Calculated properties

formula  symmetry  system  method  remark  substitution energy [eV]
Al2FeRu  Fm-3m  lead substitutional on aluminum, 1 in 16  MS-B86bl  doubtful: it includes the strain energy of another functional's geometry  2.1
CoMn3  Pm-3m  iridium substitutional on cobalt, 1 in 8  MACE-MPA-0 (machine-learned potential)  -  -0.4
Al5W  P6322  rhenium substitutional on tungsten, 1 in 6  MS0  doubtful: it includes the strain energy of another functional's geometry  -0.3
Au8Ti  I4/mmm  palladium substitutional on gold (next to 11 Au and 1 Ti), 1 in 24  r²SCAN+SOC  doubtful: it includes the strain energy of another functional's geometry  -0.4
CuInGe2O6  R3  Pb substituting for Cu, 1 in 4  DFT-PBEsol  -  0.2
B2 AlPd  Pm-3m  cadmium substitutional on aluminum, 1 in 16  DFT (r2SCAN)  -  0.9
CdCsHgRbSb2  P3m1  indium substitutional on mercury, 1 in 4  MACE-MPA-0 (machine-learned potential)  -  0.4
Ga4PAs2Sb  P3m1  Sn substituting for Sb (site 1 of 2), 1 in 6  MACE-MPA-0 (machine-learned potential)  -  0.5
BaO12W4  Im-3m  molybdenum substitutional on tungsten, 1 in 8  DFT (r2SCAN)  doubtful  0.8
Mo2NbTe8W  Pm  arsenic substitutional on tellurium (site 7 of 8), 1 in 32  rVV10  -  0.4
Cd2HgMgTe4  Amm2  indium substitutional on cadmium, 1 in 8  AM05  doubtful: it includes the strain energy of another functional's geometry  0.7
Al2HfIr  Cmcm  ruthenium substitutional on iridium, 1 in 8  DFT (r2SCAN)  -  1.2
HfSe3TeTi  P21/m  niobium substitutional on titanium, 1 in 4  rVV10  -  1.0
ecandrewsite (O3TiZn)  -  lead substitutional on titanium, 1 in 8  r²SCAN+rVV10  -  7.8
Sr2MgAu4Ge3  C222  Sn substituting for Ge (4-fold site), 1 in 9  hybrid DFT (HSE06)  doubtful: it includes the strain energy of another functional's geometry  -0.4
Mo3S6Se2Ta  P-6m2  arsenic substitutional on sulfur (site 3 of 3), 1 in 18  HSE06+D3(BJ)  doubtful: it includes the strain energy of another functional's geometry  2.1